First-principles data

When F bound to the Ir vacancy in orthorhombic IrSi (iridium monosilicide) (space group #62) is calculated with RPBE on rescaled r²SCAN geometries (remark: not checked against measurements), the log10 of the vacancy-to-host-atom ratio at which half of the fluorine is trapped at 100 °C is -31.2, the log10 of the vacancy-to-host-atom ratio at which half of the fluorine is trapped at 400 °C is -17.3 and the log10 of the vacancy-to-host-atom ratio at which half of the fluorine is trapped at 800 °C is -10.9.
We ran PBEsol on rescaled r²SCAN geometries on F bound to a monovacancy in cubic V (vanadium) (space group #229) (remark: not checked against measurements; run without spin, though r2SCAN would give the crystal moments) and found that its log10 of the vacancy-to-host-atom ratio at which half of the fluorine is trapped at 100 °C is -20.0, its log10 of the vacancy-to-host-atom ratio at which half of the fluorine is trapped at 400 °C is -11.3 and its log10 of the vacancy-to-host-atom ratio at which half of the fluorine is trapped at 800 °C is -7.2.